Simulation summary

RuCp2 adsorbed on Ge(111), with one Cl on each top Ge atom, coverage 0.80 per nm², intact by r²SCAN+rVV10 (remark: the gap nearly closes, so it's sensitive to the cell and method) => minimum non-bonding separation of adsorbate Ru from surface Cl 3.74 Å, largest Ru-C bond length change, adsorbed minus free molecule 0.011 Å